Computed values

When Be on the Al site complexed with Zr on the Al site in AlN (C1-symmetric defect with net charge +1) is calculated with PBEsol at r2SCAN's lattice, the mean distance from Be to 3 N neighbours (for the defect's Be) is 1.709 Å.